DFT results

crystal  space group  system  method  result
NbZr2O6  P-3m1  ε_biax = +0.5% in the (11-20) plane  PET-OMat-S (machine-learned potential)  ΔE vs. the undeformed cell 0.630 meV atom⁻¹; mean in-plane stress σ∥ (positive = tensile) 1.855 GPa
CdCu2O3  I-4m2  -  GGA-PBEsol  theoretical energy gap 0.00 eV